the gas-phase dissociative electron attachment e⁻ + CHF2I → CHFI + F⁻
functional: CCSD(T)//ωB97X-D3(BJ)
remark: not checked against measurements
thermochemical reaction threshold ΔE(0 K): 1.59 eV